1. α-BiFeO<sub>3</sub>: r2SCAN shear modulus 37 GPa, Young's modulus (Y) 99 GPa
2. Sc3CoSb2 (Pnma): r2SCAN shear modulus 41 GPa, Young's modulus (Y) 104 GPa
3. triclinic B1 Co7 Cs16 Li16 O32 (P1, no. 1): r²SCAN+U shear modulus 20 GPa, Young's modulus (Y) 51 GPa
4. trigonal Rh1 Se6 Ti3 (P-31m, no. 162): r2SCAN shear modulus 47 GPa, Young's modulus (Y) 118 GPa
5. Nb8AsS (P4mm): r2SCAN shear modulus 36 GPa, Young's modulus (Y) 99 GPa
6. Mn3Re2O10 (R-3m): r²SCAN+rVV10 shear modulus 11 GPa, Young's modulus (Y) 29 GPa
7. tetragonal C2 N1 Ti3 (P4/nmm, no. 129): r2SCAN shear modulus 207 GPa, Young's modulus (Y) 497 GPa
8. monoclinic As1 Te4 Ti1 (Cm, no. 8): r²SCAN+D4 shear modulus 15 GPa, Young's modulus (Y) 39 GPa
9. tetragonal Fe2 Pt1 (I4/mmm, no. 139): r2SCAN shear modulus 38 GPa, Young's modulus (Y) 107 GPa
10. monoclinic Au1 Mg1 Na1 O4 Sn1 (P2<sub>1</sub>/c, no. 14): r2SCAN shear modulus 55 GPa, Young's modulus (Y) 142 GPa
11. NaCu5 (P6/mmm): r2SCAN shear modulus 46 GPa, Young's modulus (Y) 120 GPa
12. orthorhombic O4 W1 Zn1 (Cmcm, no. 63): r²SCAN+U shear modulus 38 GPa, Young's modulus (Y) 95 GPa